DFT results

| formula | symmetry | functional | worst-axis ρ$_{0λ}$ [×10⁻¹⁶ Ω m²] |
|---|---|---|---|
| tetragonal CaCu$_4$Al$_2$ | I4/mmm | r2SCAN meta-GGA | 16.3 |